| compound | space group | case | functional | remark | result |
|---|---|---|---|---|---|
| CoRuAs | F-43m | - | rSCAN | doubtful | net spin moment 0.22 μB per atom |
| C10H22MnN4O16P4 | P-1 | at 2.5 GPa | SOGGA | - | calculated bandgap 2.19 eV |
| CdZnSeTe | R3m | - | PET-MAD-S 1.6 (machine-learned potential) | without LO-TO splitting | top zone-centre optical mode 180 cm^-1 |
| Rh2SrS6 | P-31m | - | PBEsol | - | calculated bandgap 0.00 eV |